Crystal & Space group & Functional & Remark & Pugh's ratio B/G & v_l [km s⁻¹] & Shear-wave speed c_s [km s⁻¹] & Average acoustic velocity [km s⁻¹] & Debye temperature [K] & Amorphous limit of the lattice thermal conductivity [W m-1 K-1] \\
\hline
N3RuSr3 & Cmcm & r2SCAN meta-GGA & - & 1.78 & 5.13 & 2.91 & 3.23 & 365 & 0.88 \\
UNi4Sn & F-43m & r2SCAN meta-GGA & metallic, and in good metals electrons carry most of the heat & 3.28 & 4.43 & 2.06 & 2.32 & 284 & 0.81 \\
AuBa2Ga3Sn4 & P-4m2 & r2SCAN meta-GGA & metallic, and in good metals electrons carry most of the heat & 2.65 & 3.26 & 1.63 & 1.83 & 182 & 0.40 \\
Y3RhPd & P-1 & r2SCAN meta-GGA & metallic, and in good metals electrons carry most of the heat & 3.45 & 4.11 & 1.88 & 2.12 & 218 & 0.53 \\
Sc2RhPtGa4 & Amm2 & r2SCAN meta-GGA & metallic, and in good metals electrons carry most of the heat & 2.67 & 4.79 & 2.39 & 2.69 & 313 & 0.82 \\
MnSiTe3 & R-3 & r2SCAN+rVV10 & metallic, and in good metals electrons carry most of the heat & 2.16 & 2.96 & 1.58 & 1.77 & 173 & 0.37 \\
HfRh2Y & P4/mmm & r2SCAN meta-GGA & metallic, and in good metals electrons carry most of the heat & 3.56 & 4.34 & 1.96 & 2.21 & 249 & 0.65 \\
As3FSr5 & I4/mcm & r2SCAN+rVV10 & - & 1.60 & 4.19 & 2.45 & 2.71 & 265 & 0.54 \\
YCo2Al5 & Immm & r2SCAN meta-GGA & metallic, and in good metals electrons carry most of the heat & 2.01 & 6.35 & 3.47 & 3.87 & 456 & 1.2 \\
La3IrPt2Sn3 & P-62m & r2SCAN meta-GGA & metallic, and in good metals electrons carry most of the heat & 2.12 & 4.02 & 2.17 & 2.42 & 251 & 0.56 \\
AsTeSe2 & P1 & r2SCAN+rVV10 & - & 1.53 & 1.89 & 1.12 & 1.24 & 116 & 0.23 \\
La3Pd12Zr & P4/mmm & r2SCAN meta-GGA & metallic, and in good metals electrons carry most of the heat & 2.40 & 4.42 & 2.29 & 2.56 & 292 & 0.73 \\
BiGaRh2S6 & P21/m & r2SCAN meta-GGA & - & 1.79 & 4.31 & 2.44 & 2.71 & 297 & 0.69 \\
Al3Ga3Nb2 & P-4m2 & r2SCAN meta-GGA & metallic, and in good metals electrons carry most of the heat & 1.27 & 6.64 & 4.12 & 4.54 & 541 & 1.3 \\
AgAuHfIn & F-43m & r2SCAN meta-GGA & metallic, and in good metals electrons carry most of the heat & 4.84 & 3.61 & 1.45 & 1.65 & 184 & 0.51 \\
Ca2PPd6 & C2/m & r2SCAN meta-GGA & metallic, and in good metals electrons carry most of the heat & 3.75 & 4.47 & 1.98 & 2.23 & 257 & 0.70 \\